DFT results

Compound, Symmetry, Functional, Remark, Result
rhombohedral KCmS₂, #166, r2SCAN+rVV10, -, size of the spin moment μS per curium atom with spin-orbit interaction included 6.53 Bohr magnetons
cubic Ba₂DyReO₆, #225, r²SCAN, 4f levels left out, computed Eg 0.00 eV
tetragonal LaRuPN, #129, r²SCAN, -, C11 288 GPa; C12 119 GPa; C13 107 GPa; C33 358 GPa; C44 84.4 GPa; C66 128 GPa
Cr3Ni2Rh6, P-1, r²SCAN, -, Vzz at the Ni nucleus 0.89 ×10²¹ V/m²; ηQ(Ni) 0.23; Ni quadrupolar coupling magnitude 3.49 MHz; highest zero-field quadrupole resonance frequency of the Ni nuclei 1.76 MHz